Calculated properties

At the r2SCAN level, NiIr3 (C2/m, #12) shows a Ni 3d orbital occupancy per atom of 8.7, a centre of gravity of the occupied Ni 3d states with respect to the Fermi energy of -2.13 eV, an Ir 5d orbital occupancy per atom of 7.9 and a centre of gravity of the occupied Ir 5d states with respect to the Fermi energy of -3.87 eV.
At the r2SCAN level, KBePaS4 (P21/m) shows an electron effective mass for density of states calculations of 15 m₀, a 300 K effective density of conduction-band states NC of 1.5e+21 cm^-3, an energy separation between the two lowest conduction bands of 0.00 eV, a hole effective mass mh* of 0.55 m₀, a valence band DOS mass of 1.1 m₀ and a valence-band effective DOS at 300 K of 2.9e+19 cm^-3.
At the HSE06 level, TiPd5Sn (P4/mmm, #123) shows a computed band gap Eg of 0.00 eV.
At the r2SCAN level, perovskite NaSbO3 (Pnma, #62) shows an electron effective mass for density of states calculations of 0.48 m₀, a 300 K effective density of conduction-band states NC of 8.4e+18 cm^-3, an energy separation between the two lowest conduction bands of 2.56 eV, a hole effective mass mh* of 4.0 m₀, a valence band DOS mass of 7.0 m₀ and a valence-band effective DOS at 300 K of 4.6e+20 cm^-3.
At the r2SCAN level, V2InC (P6_3/mmc, #194) shows a N_3d(EF) of V in states/(eV·V atom) of 1.05, a N_5s(EF) of In in states/(eV·In atom) of 0.007, a N_5p(EF) of In in states/(eV·In atom) of 0.17 and a N_2p(EF) of C in states/(eV·C atom) of 0.056.
At the r2SCAN+U level, Cr2O3F (Imma, #74) shows a density of states at the Fermi energy of 0.29 per eV per atom.
At the r2SCAN+rVV10 level, RbLaHgS3 (Cmcm, #63) shows a mean atomic volume of 28.6 Å^3/atom.
According to r2SCAN, LaYScMg (F-43m, #216) has a Sc 3d orbital occupancy per atom of 1.6 and a centre of gravity of the occupied Sc 3d states with respect to the Fermi energy of -0.89 eV.